{"compound": "magnesium aluminate spinel", "system": "gap: HSE06, wavelength: 589, thickness: 500", "method": "r²SCAN with independent particles and HSE06's gap, at 589 nm", "index of refraction at λ = 589 nm (if hν is below the direct bandgap)": 1.68, "refractive-index anisotropy Δn at 589 nm (when below the direct energy gap)": 0.000}
{"compound": "BaSn2S3", "space_group": "P21/m, No. 11", "system": "F(i) center", "method": "r²SCAN+rVV10, against HSE06's band edges", "donor transition level below the conduction band minimum [eV]": 1.19, "acceptor charge transition level referenced to the VBM [eV]": 0.66, "deepest defect transition level, from the nearer of the VBM and CBM [eV]": 0.66}
{"compound": "InIrO4", "space_group": "P2/c, No. 13", "method": "r²SCAN+rVV10", "site magnetic moment (max.) [μ_B]": 0.69, "magnetization [T]": 0.00, "magnitude of the spin polarization at the Fermi level [%]": 0.00, "energy of the lowest non-ferromagnetic order relative to the ferromagnetic state [meV per magnetic atom]": -18}
{"compound": "RhSbS", "space_group": "P213, No. 198", "method": "HSE06", "net magnetic moment μ [Bohr magnetons per atom]": 0.00}
{"compound": "Ti6CO2(11-21) surface", "space_group": "P-31m, No. 162", "method": "r2SCAN", "surface energy [J/m^2]": 1.93}
{"compound": "SrAu2Ga2(103) surface", "space_group": "P4/nmm, No. 129", "method": "r2SCAN", "vacuum work function [eV]": 3.70}
{"compound": "PbAl2Ge2O8", "space_group": "P21/c, No. 14", "method": "r²SCAN+rVV10", "G-modulus [GPa]": 25, "Young's modulus of elasticity [GPa]": 64}
{"compound": "NbBe", "space_group": "Cmcm, No. 63", "method": "r2SCAN", "ΔH_f [eV/atom]": -0.15}